trigonal rhenium mononitride (P-3m1, #164) | r²SCAN | net spin moment: 0.00 μB per atom
tetragonal intermetallic Ni2Pd3 (I4/mmm, #139) | r²SCAN | net spin moment: 0.57 μB per atom